According to PBE, β-Zn<sub>2</sub>V<sub>2</sub>O<sub>7</sub> has a min. V–1NN distance of 1.700 Å and a maximum first-shell bond length around vanadium of 1.766 Å. According to PBE+D3(BJ), VSn<sub>2</sub>S<sub>2</sub>Se<sub>4</sub> in #8 has a min. V–1NN distance of 2.394 Å and a maximum first-shell bond length around vanadium of 2.584 Å.